First-principles data

[DFT (PBEsol)] Sr2LaInTe4 (P2/m), neutral Te vacancy (next to 1 In, 2 La and 3 Sr), 32-atom cell (remark: doubtful: the moment doesn't fit the electron count, so bands are partly filled on this k-mesh): net spin moment of the cell = 0.806 μB, largest spin moment on one atom = 0.101 μB
[DFT (PBEsol)] orthorhombic Ca3F2Sn (Cmcm, orthorhombic), neutral fluorine vacancy defect, 24-site supercell: net spin moment of the cell = 1 μB, largest spin moment on one atom = 0.043 μB